Calculated properties

decomposition of adsorbed SiH<sub>3</sub>N(C(CH<sub>3</sub>)(NCH<sub>3</sub>))(CH<sub>3</sub>) to adsorbed SiH<sub>2</sub>N(C(CH<sub>3</sub>)(NCH<sub>3</sub>))(CH<sub>3</sub>) and adsorbed H over the Co/Si-terminated (110) surface of CoSi<sub>2</sub> | RPBE//rev-vdW-DF2 (remark: it probably has a faster way to split) | transition-state level on the energy profile, with the gas-phase reactant as zero 0.81 eV
the reaction CH3OH* → CH2OH* + H* on Rh(111) precovered with 1.3 hfac per nm², 1.57 nm² cell, hfac: hexafluoroacetylacetonate | r²SCAN+rVV10//rev-vdW-DF2 (remark: the same calculation in rev-vdW-DF2 missed its lab check on clean surfaces' barriers; any barrier to entering the layer is left out; the slab's lower magnetic state isn't used) | transition-state level on the energy profile, with the gas-phase reactant as zero -0.58 eV